Simulation summary

Formula & Space group & Case & Functional & Electronic density of states near the Fermi level (within about 0.4 eV) [states/eV per atom] \\
\hline
Ti$_5$HfCN$_5$ & No. 8 & +0.5% uniaxial strain parallel to [100] & BLYP & 0.374 \\